First-principles data

- Si_3≡C• defect near the interface of SiO2 on the polar faces of 4H-SiC, 0.9 Å into the 4H-SiC from interface 2, the C face, (000-1), of 4H-SiC against SiO2: HISS (remark: one site in one model; shallow levels aren't counted) equilibrium defect charge at EF − EV = 0, referenced to the 4H-SiC valence band 0.00 e, q at EF = E_CBM (4H-SiC) -1 e